Calculated properties

Compound & Space group & Functional & Volume [Å³ per atom] \\
\hline
VNa$_{2}$O$_{3}$ & Cmc2$_{1}$ & r2SCAN+U & 12 \\